Simulation summary

Within HSE, Hg₄Cd₂Te₃SSe₂ (space group P1) (remark: doubtful: it includes the strain energy of another functional's geometry) is found to have a formation energy referenced to the Cmc21 phases of CdHg₂S₂Se and CdHg₂Te₂Se of 9.049 meV/atom.